crystal, space group, case, method, electronic DOS in a window of about ±0.2 eV centered on the Fermi energy [states/eV per atom], spin polarization near the Fermi level [%], largest atomic spin magnetic moment [μB]
TbPtP, P-6m2, "(11-20) face, 4.1 Å film", LDA+U, 0.550, 32.07, 5.946